crystal  space group  system  theory  result
MnFe2Co3  P4/mmm  +2.4% biaxial strain in the (110) plane, other dimensions held  r2SCAN  average nearest-neighbor distance ⟨d_NN⟩ 2.460 angstrom; minimum first-shell distance around Co 2.436 angstrom; longest center-to-vertex distance in the Co coordination polyhedron 3.095 angstrom
Ga₂TiMg  P4/mmm  +1.6% [001] uniaxial strain, lateral dimensions fixed  r2SCAN  average nearest-neighbor distance ⟨d_NN⟩ 2.840 angstrom; minimum first-shell distance around Ti 2.840 angstrom; longest center-to-vertex distance in the Ti coordination polyhedron 2.883 angstrom
Ag₃BaGe  I4mm  constrained to the BaAg₃Pb lattice  PBEsol  average nearest-neighbor distance ⟨d_NN⟩ 2.863 angstrom; mean distance d_avg of the 5 nearest atoms from the Ge site 2.698 angstrom
RhAgRb₂H₆  P3̄m1  (0001)-plane biaxial strain: -4.5%, cell clamped out of plane  r2SCAN  average nearest-neighbor distance ⟨d_NN⟩ 1.965 angstrom; minimum first-shell distance around H 1.669 angstrom; longest center-to-vertex distance in the H coordination polyhedron 1.669 angstrom
TaVP₂  Imm2  constrained to the VMoP₂ lattice  r2SCAN  average nearest-neighbor distance ⟨d_NN⟩ 2.395 angstrom; mean distance d_avg of the 6 nearest atoms from the Ta site 2.467 angstrom
TaP  I41md  -2.4% uniaxial strain along [110], other dimensions held  r2SCAN  average nearest-neighbor distance ⟨d_NN⟩ 2.485 angstrom; minimum first-shell distance around Ta 2.485 angstrom; longest center-to-vertex distance in the Ta coordination polyhedron 2.537 angstrom
Nb₅V₃  P4/mmm  constrained to the V₃Mo₅ lattice  r2SCAN  average nearest-neighbor distance ⟨d_NN⟩ 2.638 angstrom; mean distance d_avg of the 8 nearest atoms from the Nb site 2.687 angstrom
Sr₂Ba₂P₂O  I4/mmm  (001)-plane biaxial strain: +2%, cell clamped out of plane  HSE06  average nearest-neighbor distance ⟨d_NN⟩ 2.835 angstrom; minimum first-shell distance around Sr 2.481 angstrom; longest center-to-vertex distance in the Sr coordination polyhedron 2.481 angstrom
GaAl2B2N5  Cm  +5.4% shear strain between [001] and [010]  HSE06  average nearest-neighbor distance ⟨d_NN⟩ 1.661 angstrom; minimum first-shell distance around B 1.559 angstrom; longest center-to-vertex distance in the B coordination polyhedron 1.800 angstrom
Sr2CaGaN3  P4/mmm  +5.4% shear strain between [110] and [001]  r2SCAN  average nearest-neighbor distance ⟨d_NN⟩ 2.161 angstrom; minimum first-shell distance around Sr 2.394 angstrom; longest center-to-vertex distance in the Sr coordination polyhedron 2.693 angstrom
chalcopyrite cadmium silicon arsenide  -  shear strain of +3% between the [110] and [001] directions  HSE06  average nearest-neighbor distance ⟨d_NN⟩ 2.430 angstrom; minimum first-shell distance around Cd 2.646 angstrom; longest center-to-vertex distance in the Cd coordination polyhedron 2.657 angstrom
AuAsO₄  C2/c  constrained to the AuPO₄ lattice  r2SCAN  average nearest-neighbor distance ⟨d_NN⟩ 1.744 angstrom
NaAsS₂  Pm  constrained to the NaSbS₂ lattice  PBEsol  average nearest-neighbor distance ⟨d_NN⟩ 2.413 angstrom; mean distance d_avg of the 3 nearest atoms from the As site 2.374 angstrom
Mo₂NbSi₆  C222  (001)-plane biaxial strain: +2%, cell clamped out of plane  r2SCAN  average nearest-neighbor distance ⟨d_NN⟩ 2.558 angstrom; minimum first-shell distance around Nb 2.603 angstrom; longest center-to-vertex distance in the Nb coordination polyhedron 2.775 angstrom
Al₂SiS  I4̄2d  +2% [100] uniaxial strain, lateral dimensions fixed  r2SCAN  average nearest-neighbor distance ⟨d_NN⟩ 2.420 angstrom; minimum first-shell distance around S 2.435 angstrom; longest center-to-vertex distance in the S coordination polyhedron 2.443 angstrom
MnCrNb₂  Fm3̄m  +2% [001] uniaxial strain, lateral dimensions fixed  r2SCAN  average nearest-neighbor distance ⟨d_NN⟩ 2.674 angstrom; minimum first-shell distance around Cr 2.674 angstrom; longest center-to-vertex distance in the Cr coordination polyhedron 2.674 angstrom